Q: What does EAM (force field) give for Co2TiAg (Pmm2) (remark: doubtful: it relaxed to a cell whose proportions differ from the given one's by over 8%)?
A: The bulk modulus B0 is 137 GPa.

Task: estimate the PBE result for Ba2MgTeO6 (Fm-3m).
Answer: bulk modulus B0 112 GPa